Crystal  Space group  Functional  Average volume per atom [A^3/atom]
VMoO2  Pc  r2SCAN+U  12.6